V3Sc2O8 in #2 by r2SCAN+U shifted to the HSE06 gap → RI at 589 nm (44° from the c axis) 2.34, n(589 nm) at 18° from the a axis 2.57, 589 nm refractive index along an indicatrix axis inclined at 5° to b 4.42
Li4PtIrO6 in C2 by r2SCAN shifted to the HSE06 gap → b-axis refractive index at 589 nm 0.94, n(589 nm) at 32° from the a axis 2.14, RI at 589 nm (52° from the c axis) 2.55
Na3NpV2S6 in C2/m by r2SCAN shifted to the HSE06 gap → n (λ = 589 nm, E nearly ⊥ ab) 2.33, n(589 nm) at 4° from the a axis 2.88, b-axis refractive index at 589 nm 3.16
C8H5BrO4 in P-1 by r2SCAN+rVV10 shifted to the HSE06 gap → n(589 nm) at 46° from the a axis 1.55, RI at 589 nm (36° from the c axis) 2.00, 589 nm refractive index along an indicatrix axis inclined at 46° to b 2.07
VS2Br2 in #2 by r2SCAN+rVV10 shifted to the HSE06 gap → n (λ = 589 nm, E nearly ⊥ ab) 2.50, 589 nm refractive index along an indicatrix axis inclined at 28° to b 2.68, n(589 nm) at 59° from the a axis 2.77
VTaCu6Te8 in #115 by r2SCAN+rVV10 shifted to the HSE06 gap → refractive index perpendicular to the c axis at 589 nm 4.37, refractive index along the c axis at 589 nm 4.28
Hg3Tl2Te4 in #15 by r2SCAN+rVV10 shifted to the HSE06 gap → RI at 589 nm (27° from the c axis) 3.89, n(589 nm) at 54° from the a axis 4.95, b-axis refractive index at 589 nm 4.97
Ti6CrO12 in #2 by r2SCAN+U shifted to the HSE06 gap → n (λ = 589 nm, E nearly ⊥ ab) 2.12, 589 nm refractive index along an indicatrix axis inclined at 36° to b 2.33, n(589 nm) at 45° from the a axis 2.35
CuAsF7 in #74 by r2SCAN shifted to the HSE06 gap → na(589 nm) 1.45, b-axis refractive index at 589 nm 1.39, refractive index along the c axis at 589 nm 1.40
MnAs2Se4 in #12 by r2SCAN+rVV10 shifted to the HSE06 gap → RI at 589 nm (37° from the c axis) 4.27, n(589 nm) at 11° from the a axis 4.69, b-axis refractive index at 589 nm 5.25
RbPuV2O8 in C2/m by r2SCAN shifted to the HSE06 gap → n(589 nm) at 42° from the a axis 2.01, b-axis refractive index at 589 nm 2.02, RI at 589 nm (38° from the c axis) 2.03
RhInLa2O6 in #14 by r2SCAN shifted to the HSE06 gap → RI at 589 nm (51° from the c axis) 2.27, n(589 nm) at 16° from the a axis 2.29, b-axis refractive index at 589 nm 2.30
NpSr2NaTe4 in #10 by r2SCAN+rVV10 shifted to the HSE06 gap → RI at 589 nm (42° from the c axis) 2.72, n(589 nm) at 23° from the a axis 2.84, b-axis refractive index at 589 nm 2.89
K4Y3PuSe8 in R-3m by r2SCAN+rVV10 shifted to the HSE06 gap → refractive index perpendicular to the c axis at 589 nm 2.37, refractive index along the c axis at 589 nm 2.19
C26H34Cl4NOPPd in P1 by r2SCAN+rVV10 shifted to the HSE06 gap → n(589 nm) at 41° from the a axis 1.73, RI at 589 nm (22° from the c axis) 1.84, 589 nm refractive index along an indicatrix axis inclined at 39° to b 1.90
PuNp2Rb3Te6 in #162 by r2SCAN+rVV10 shifted to the HSE06 gap → refractive index perpendicular to the c axis at 589 nm 2.83, refractive index along the c axis at 589 nm 2.35
HgBaO2 in #182 by r2SCAN shifted to the HSE06 gap → refractive index perpendicular to the c axis at 589 nm 1.98, refractive index along the c axis at 589 nm 2.18
Mo2Ba4Na2O11 in #38 by r2SCAN shifted to the HSE06 gap → na(589 nm) 2.15, b-axis refractive index at 589 nm 2.08, refractive index along the c axis at 589 nm 2.06
V2SnSrO8 in #15 by r2SCAN shifted to the HSE06 gap → refractive index along the c axis at 589 nm 1.92, b-axis refractive index at 589 nm 1.94, refractive index along a* (λ = 589 nm) 2.01
PdPbNaO4 in #15 by r2SCAN shifted to the HSE06 gap → n(589 nm) at 32° from the a axis 2.48, b-axis refractive index at 589 nm 2.58, RI at 589 nm (11° from the c axis) 3.40
Yb2TiB2O6 in #12 by r2SCAN+U shifted to the HSE06 gap → RI at 589 nm (25° from the c axis) 2.65, 589 nm refractive index along an indicatrix axis inclined at 11° to b 2.67, n(589 nm) at 52° from the a axis 3.01
Mg2Cs3H7 in #139 by r2SCAN shifted to the HSE06 gap → refractive index perpendicular to the c axis at 589 nm 1.92, refractive index along the c axis at 589 nm 1.91
C9H11N3O2 in #2 by r2SCAN+rVV10 shifted to the HSE06 gap → 589 nm refractive index along an indicatrix axis inclined at 46° to b 1.51, 589 nm refractive index along an indicatrix axis inclined at 47° to b 1.80, RI at 589 nm (11° from the c axis) 1.88
SnV3O8 in P1 by r2SCAN+U shifted to the HSE06 gap → RI at 589 nm (17° from the c axis) 2.62, 589 nm refractive index along an indicatrix axis inclined at 16° to b 2.94, n(589 nm) at 20° from the a axis 3.08
IrPtRbO6 in #149 by r2SCAN shifted to the HSE06 gap → refractive index perpendicular to the c axis at 589 nm 4.52, refractive index along the c axis at 589 nm 2.38
C17H21N in #2 by r2SCAN+rVV10 shifted to the HSE06 gap → RI at 589 nm (15° from the c axis) 1.62, n(589 nm) at 28° from the a axis 1.75, 589 nm refractive index along an indicatrix axis inclined at 34° to b 1.82
NbTiO4 in #2 by r2SCAN+U shifted to the HSE06 gap → refractive index along the c axis at 589 nm 2.47, 589 nm refractive index along an indicatrix axis inclined at 17° to b 2.75, n(589 nm) at 16° from the a axis 2.92
Co2SiP4O14 in #15 by r2SCAN+U shifted to the HSE06 gap → RI at 589 nm (15° from the c axis) 1.62, n(589 nm) at 28° from the a axis 1.64, b-axis refractive index at 589 nm 1.65
LuTeCl in #59 by r2SCAN+rVV10 shifted to the HSE06 gap → na(589 nm) 2.58, b-axis refractive index at 589 nm 2.88, refractive index along the c axis at 589 nm 2.31
BiSO4F in #12 by r2SCAN shifted to the HSE06 gap with spin–orbit coupling → n (λ = 589 nm, E nearly ⊥ bc) 1.81, RI at 589 nm (6° from the c axis) 1.85, b-axis refractive index at 589 nm 1.87
LiBi2Cl7 in P-1 by r2SCAN+rVV10 shifted to the HSE06 gap → n(589 nm) at 26° from the a axis 2.07, RI at 589 nm (37° from the c axis) 2.10, 589 nm refractive index along an indicatrix axis inclined at 12° to b 2.13
La2ZnZrO6 in R-3 by r2SCAN shifted to the HSE06 gap → refractive index perpendicular to the c axis at 589 nm 2.12, refractive index along the c axis at 589 nm 2.03